Calculations on CsRbCa2Bi2 [P4mm] with DFT (r2SCAN) yield an enthalpy of formation of -0.9 eV/atom. Calculations on the Ag-In-Sn compound Ag2InSn [No. 38] with optB88-vdW (remark: doubtful: it includes the strain energy of another functional's geometry) yield an enthalpy of formation of 0.1 eV/atom. Calculations on IST [No. 139] with DFT-PBEsol yield an enthalpy of formation of -0.2 eV/atom. Calculations on Ga3AlNSbAs2 [Pm] with DFT (r2SCAN) yield an enthalpy of formation of -0.3 eV/atom. Calculations on TaMo2S2Se4 [No. 156] with optB88-vdW (remark: doubtful: it includes the strain energy of another functional's geometry) yield an enthalpy of formation of -0.7 eV/atom. With DFT-PBEsol, we obtain for strontium hexafluorogermanate [No. 166] an enthalpy of formation of -3.1 eV/atom. With DFT-PBEsol, we obtain for full-Heusler MnRh2Sn an enthalpy of formation of -0.4 eV/atom. Calculations on Ti3Mo3SnGe (titanium molybdenum tin germanide) [No. 146] with LDA+SOC (remark: doubtful: it includes the strain energy of another functional's geometry) yield an enthalpy of formation of -0.3 eV/atom. With PET-OMat-S (machine-learned potential), we obtain for Li2BaSnTe2Se2 [No. 42] an enthalpy of formation of -1.0 eV/atom. With hybrid DFT (HSE06), we obtain for Mg4AgAl [I422] an enthalpy of formation of -0.1 eV/atom. Calculations on CuPS [No. 62] with PET-MAD-S 1.6 (machine-learned potential) yield an enthalpy of formation of -0.3 eV/atom. With r2SCAN+rVV10, we obtain for NaAlGeO4 [No. 82] an enthalpy of formation of -2.4 eV/atom.